{"formula": "amorphous Al₂O₃ with 7.2 OH/nm²", "case": "reaction O-H* + Mo(NtBu)2(NMe2)2 → O-Mo(NtBu)2(NMe2)* + HNMe2 (Mo(NtBu)2(NMe2)2 = bis(tert-butylimido)bis(dimethylamido)molybdenum) at a full inhibitor layer of (dimethylamino)trimethylsilane (bound by SiMe3(NMe2) + H* → SiC3H9* + C2H7N; 2.7 per nm²), at a gas pressure of 10 Pa, in a 1.11 nm² simulation cell", "xc": "transition-state theory on ωB97M-V//r²SCAN+rVV10", "remark": "not checked against measurements; crowded by its periodic images; one patch of a glass that a learned potential made; the slab has a lower form; with estimated vibrations", "log₁₀ of the net reaction rate per surface site (s⁻¹) at 150 °C, side reactions ignored": -28.1, "log₁₀ of the net reaction rate per surface site (s⁻¹) at 250 °C, side reactions ignored": -23.8, "log₁₀ of the net reaction rate per surface site (s⁻¹) at 350 °C, side reactions ignored": -20.9}
{"formula": "amorphous In-Zn-O with In:Zn = 1:1", "case": "O atom (neighbours Zn at 1.96 Å (which has 4 O), In at 2.08 Å (6 O), In at 2.17 Å (5 O), Zn at 2.31 Å (5 O); 2.68 Å from the defect) at an O vacancy (charge 0; the missing O was bonded to 2 In and 1 Zn; nearest metals In at 1.7 Å, Zn at 1.7 Å, In at 1.8 Å, Zn at 3.4 Å and Zn at 3.5 Å)", "xc": "HSE06 on r²SCAN geometries", "remark": "such values missed their lab check; a learned potential made the glass; the sign means little, as η is near 1", "¹⁷O quadrupolar coupling constant C_Q [MHz]": -3.19, "EFG tensor asymmetry": 0.88}
{"formula": "elementary step CH₃OH* + * → CH₃* + OH* on W(110)", "xc": "optB88-vdW//rev-vdW-DF2", "remark": "not checked against measurements", "ΔE_rxn (species adsorbed separately) [eV]": -1.73}
{"formula": "α-cristobalite SiO2(101) with 4.9 single silanols per nm²", "case": "reaction O-SiH(NMe2)2* + H → O-SiH(NMe2)* + HNMe2 (ligand's removal by a hydrogen atom; following O-H* + SiH(NMe2)3 → O-SiH(NMe2)2* + HNMe2; the grafted Si is bonded to one O of the surface), 1.63 nm² cell", "xc": "RPBE//r²SCAN+rVV10", "remark": "not checked against measurements", "adsorption energy of the reactant before it reacts (negative values mean binding) [eV]": 0.09, "energy change on going from the separated reactants to the separated products [eV]": -0.46}
{"formula": "cobalt monosilicide (CoSi)", "sg": "P2₁3, No. 198", "case": "freestanding 0.44 nm (100) film, 8 atomic layers, both surfaces Co/Si-terminated and cut 0.87 Å above the next Co/Si plane, T = 300 K, transport along the higher-conductivity in-plane <100> direction, projected onto atomic spheres", "xc": "r2SCAN meta-GGA", "remark": "the relaxation wasn't fully converged; magnetic here, unlike the bulk, perhaps spuriously; functionals differ widely on its moments", "layer-resolved ballistic conductance fraction (layer 1 from the top, Co plane) [%]": 18.6, "layer-resolved ballistic conductance fraction (layer 2 from the top, Si plane) [%]": 2.5, "layer-resolved ballistic conductance fraction (layer 3 from the top, Si plane) [%]": 1.9, "layer-resolved ballistic conductance fraction (layer 4 from the top, Co plane) [%]": 28.3, "layer-resolved ballistic conductance fraction (layer 5 from the top, Co plane) [%]": 25.8, "layer-resolved ballistic conductance fraction (layer 6 from the top, Si plane) [%]": 2.1}
{"formula": "HgCsBr₃", "sg": "Pm3̄m, No. 221", "case": "at the r2SCAN equilibrium geometry", "xc": "r2SCAN meta-GGA", "remark": "without dispersion, so weakly bound layers or chains may lie too far apart", "v_F (Fermi-surface average) [×10⁵ m/s]": 5.00}
{"formula": "second intermediate in the aqueous cleavage of the Si-O bond of Si(CH(CH3)2)(OH)2-OSiH3 (a cluster model of a low-k film or a silane's monolayer) by HF with H3O⁺", "case": "3 further explicit waters, etchant at 1 mol/L, its parts already together, associative path; at this point: adduct", "xc": "B3LYP-D4/C-PCM", "internuclear distance of the scissile Si–O bond to the leaving group [angstrom]": 2.009, "d(Si–F) of the new bond [angstrom]": 1.681, "angle between the newly formed bond and the leaving-group bond [°]": 170}
{"formula": "an adatom of Cu on free-standing monolayer 2H-MoS2", "xc": "HSE06 hybrid DFT", "remark": "depends on the cell's size; the carrier is lower when delocalised; such values missed their lab check", "(0/−) charge transition level above the VBM [eV]": 2.63, "(0/−) charge transition level below the CBM [eV]": -0.41, "absolute (0/-1) transition level (vacuum level = 0) [eV]": -3.75}
{"formula": "thermal ALD of CoSi2 on Si-terminated CoSi2(111) from Co(iPr-amd)2, then Si2Cl6, then H2", "case": "doses: 10 Pa for 2 s then 100 Pa for 10 s then 100 Pa for 10 s, with 5 s purges, iPr-amd: N,N'-diisopropylacetamidinate", "xc": "a mean-field microkinetic model on r²SCAN+rVV10//rev-vdW-DF2 (worse than guessing on published processes)", "remark": "this model missed its lab check; growth from the precursor alone may be false; the precursor already loosens a ligand as it lands; the model has no sink for the precursor's carbon, so any that stays limits growth; the precursor may be bound too weakly, as this method favours another spin; saturation is unsure, as dense layers rebuild the surface; no growth of CoSi2, with solid C favoured; that may be false, as this functional puts deposition too far uphill; not yet steady", "net growth per cycle of cobalt at a deposition temperature of 200 °C [atoms/nm²]": 0.034, "net growth per cycle of silicon at a deposition temperature of 200 °C [atoms/nm²]": 0.033}
{"formula": "Si", "sg": "Fd-3m", "case": "in shear on (111) along [-1-12], other stresses relaxed", "xc": "r2SCAN meta-GGA", "shear stress (true) at 1.4% applied shear strain [GPa]": 0.87, "shear stress (true) at 3.5% applied shear strain [GPa]": 2.21, "shear stress (true) at 7% applied shear strain [GPa]": 4.56, "shear stress (true) at 10.5% applied shear strain [GPa]": 7.02, "shear stress (true) at 14% applied shear strain [GPa]": 9.43, "shear stress (true) at 17.5% applied shear strain [GPa]": 11.6}
{"formula": "a-In–Ga–Zn–O with cation ratio In:Ga:Zn = 2:1:2", "case": "H atom (of a hydroxyl; nearest O at 0.981 and 1.81 Å; its O has Zn at 2.01 Å (which has 5 O), In at 2.25 Å (4 O)) at interstitial H (charge -1; as a hydroxyl; nearest metals Zn at 2.4 Å, Zn at 2.4 Å, Zn at 2.6 Å, In at 2.9 Å and In at 3.0 Å)", "xc": "r2SCAN meta-GGA", "remark": "such values missed their lab check, which had only other elements; a learned potential made the glass; it may ionize in a larger cell; metals trap two of the electrons, and in HSE06 such forms are almost never as stable as charge +1; includes a lasting rearrangement of the glass", "²H QCC (C_Q) [MHz]": 0.244, "EFG tensor asymmetry": 0.08}
{"formula": "aqueous conversion of [In(C2HO4)(H2O)6]²⁺ (pentagonal bipyramidal, singlet, ligand bound by 1 carboxyl O, protonated at carboxyl O) to [In(C2HO4)(H2O)5]²⁺ (octahedral, singlet, ligand bound by 1 carboxyl O, protonated at carboxyl O)", "case": "balanced by liquid water; ligand, in any protonation state: oxalate", "xc": "PBE0-D3(BJ)/SMD//B3LYP-D4 with no outer waters", "remark": "not checked against measurements", "standard ΔG at 25 °C [kJ/mol]": -24.0}